First-principles data

[PBEsol] GeSc2Te4 [No. 119], gallium substituting for germanium (GaGe), 1 in every 5 substituted: lattice constant a = 5.815 Å, lattice constant c = 11.57 Å, mean distance from the doped site to its 6 nearest neighbours = 2.921 Å, change in volume per atom = 0.047 %